Simulation summary

With r2SCAN, we obtain for Nb2MoB2 (P4/mbm, no. 127) a volume per atom of 12 A^3/atom.